underdense amorphous InGaZnO4 of density 5.24 g/cm³, O atom (bonded to 1 In, 2 Ga and 1 Zn at 1.89 to 2.35 Å), defect-free quenched configuration #5
functional: r²SCAN with semicore states
remark: such values missed their lab check; a learned potential made the glass
NQCC C_Q for ¹⁷O: -2.65 MHz